DFT results

Within optPBE-vdW, SrMg2H6 (space group P-31m) (-2.25% biaxial strain in the (11-20) plane, other dimensions held) is found to have an energy difference ΔE with respect to the unstrained lattice of 4.296 meV/atom and an average in-plane normal stress (+ tensile, − compressive) of -2.192 GPa.

Within PET-MAD-S 1.6+D3(BJ) (machine-learned potential), MgHg6Te7 (magnesium mercury telluride) (space group R3m) (+0.8% strain applied along the [0001] axis) is found to have an energy difference ΔE with respect to the unstrained lattice of 0.395 meV/atom and a σ (uniaxial, tension positive) of 0.407 GPa.

La2Br4ICl (space group Amm2) ([010]–[100] shear strain: +1.2%) was studied in GGA-PBEsol, where its energy difference ΔE with respect to the unstrained lattice equals 0.283 meV/atom and its τ equals 0.235 GPa.

γ′-Ni3Al ((110) plane strained biaxially by +2.4%) was studied in SevenNet-l3i5 (machine-learned potential), where its energy difference ΔE with respect to the unstrained lattice equals 13.05 meV/atom and its average in-plane normal stress (+ tensile, − compressive) equals 7.539 GPa.

GaAl2PAs2 (space group I-4m2) (+2% uniaxial strain along [001], other dimensions held) was studied in GGA-PBEsol, where its energy difference ΔE with respect to the unstrained lattice equals 2.964 meV/atom and its σ (uniaxial, tension positive) equals 2.223 GPa.

zinc blende BeS (space group F-43m) (-2% strain applied along the [001] axis) was studied in r²SCAN, where its energy difference ΔE with respect to the unstrained lattice equals 2.323 meV/atom and its σ (uniaxial, tension positive) equals -2.478 GPa.

Cd5S2Se3 (space group R3m) ((0001) plane strained biaxially by -1%) was studied in vdW-DF2, where its energy difference ΔE with respect to the unstrained lattice equals 1.608 meV/atom and its average in-plane normal stress (+ tensile, − compressive) equals -0.723 GPa.

anatase (TiO2) (+1% strain applied along the [110] axis) was studied in GGA-PBEsol, where its energy difference ΔE with respect to the unstrained lattice equals 0.587 meV/atom and its σ (uniaxial, tension positive) equals 1.704 GPa.

Within PET-OMAD-S (machine-learned potential), Si2N2O (space group Cmc21) (+1.5% biaxial strain in the (001) plane) is found to have an energy difference ΔE with respect to the unstrained lattice of 5.764 meV/atom and an average in-plane normal stress (+ tensile, − compressive) of 5.051 GPa.

Within PET-OMat-S (machine-learned potential), MgZnO2 (magnesium zinc oxide) (space group P-4m2) (+2% biaxial (001) strain at constant perpendicular cell length) is found to have an energy difference ΔE with respect to the unstrained lattice of 7.672 meV/atom and an average in-plane normal stress (+ tensile, − compressive) of 4.788 GPa.

Within Stillinger-Weber (force field), CdZnS2 (cadmium zinc sulfide) (space group P-4m2) (+0.8% strain applied along the [001] axis) is found to have an energy difference ΔE with respect to the unstrained lattice of 0.336 meV/atom and a σ (uniaxial, tension positive) of 0.610 GPa.

Within r2SCAN+rVV10+SOC, K2ThBr6 (potassium thorium bromide) (space group P-31m) (-2% strain applied along the [11-20] axis) is found to have an energy difference ΔE with respect to the unstrained lattice of 0.604 meV/atom and a σ (uniaxial, tension positive) of -0.238 GPa.

CdZnSi2As4 (space group I-4) ((100) plane strained biaxially by -1%) was studied in r²SCAN, where its energy difference ΔE with respect to the unstrained lattice equals 1.626 meV/atom and its average in-plane normal stress (+ tensile, − compressive) equals -1.162 GPa.

Within r2SCAN+D4, CsCl-type KH (space group Pm-3m) (+2.4% biaxial (001) strain at constant perpendicular cell length) is found to have an energy difference ΔE with respect to the unstrained lattice of 3.632 meV/atom and an average in-plane normal stress (+ tensile, − compressive) of 1.234 GPa.

Within PET-OMat-S (machine-learned potential), Zr2TaNbGe2 (zirconium tantalum niobium germanide) (space group Immm) ((001) plane strained biaxially by -3%) is found to have an energy difference ΔE with respect to the unstrained lattice of 36.82 meV/atom and an average in-plane normal stress (+ tensile, − compressive) of -11.34 GPa.

Within GFN1-xTB (tight binding), B4PAs2Sb (space group Pmm2) ((100) plane strained biaxially by +0.5%) is found to have an energy difference ΔE with respect to the unstrained lattice of 0.758 meV/atom and an average in-plane normal stress (+ tensile, − compressive) of 1.762 GPa.

Within r²SCAN, GaAlAsSb (space group R3m) ((0001) plane strained biaxially by -3%) is found to have an energy difference ΔE with respect to the unstrained lattice of 20.97 meV/atom and an average in-plane normal stress (+ tensile, − compressive) of -4.452 GPa.

Within N12, CsRb2KH4 (cesium rubidium potassium hydride) (space group P4/mmm) (-4.5% biaxial (001) strain at constant perpendicular cell length) is found to have an energy difference ΔE with respect to the unstrained lattice of 13.17 meV/atom and an average in-plane normal stress (+ tensile, − compressive) of -1.727 GPa.

KCaBiI6 (potassium calcium bismuth iodide) (space group P312) ((0001) plane strained biaxially by -0.8%) was studied in MACE-MPA-0 (machine-learned potential), where its energy difference ΔE with respect to the unstrained lattice equals 0.401 meV/atom and its average in-plane normal stress (+ tensile, − compressive) equals -0.162 GPa.

Within GGA-PBEsol, AgCu2PS4 (space group Pmn21) ((001) plane strained biaxially by +1.6%) is found to have an energy difference ΔE with respect to the unstrained lattice of 4.108 meV/atom and an average in-plane normal stress (+ tensile, − compressive) of 2.267 GPa.

Within HSE12s+SOC, In3Al2As3Sb2 (space group R3m) (+1.5% biaxial strain in the (10-10) plane) is found to have an energy difference ΔE with respect to the unstrained lattice of 4.582 meV/atom and an average in-plane normal stress (+ tensile, − compressive) of 1.668 GPa.

Within GGA-PBEsol, Al2NP (space group Pmn21) ((001) plane strained biaxially by +1.5%) is found to have an energy difference ΔE with respect to the unstrained lattice of 5.612 meV/atom and an average in-plane normal stress (+ tensile, − compressive) of 4.053 GPa.

Within GGA-PBEsol, Mg5SSe4 (space group Immm) (+2.4% strain applied along the [010] axis) is found to have an energy difference ΔE with respect to the unstrained lattice of 3.677 meV/atom and a σ (uniaxial, tension positive) of 2.443 GPa.

Within r2SCAN+rVV10, MgCd2Zn2O5 (magnesium cadmium zinc oxide) (space group R3m) (+2% biaxial (10-10) strain at constant perpendicular cell length) is found to have an energy difference ΔE with respect to the unstrained lattice of 9.439 meV/atom and an average in-plane normal stress (+ tensile, − compressive) of 5.459 GPa.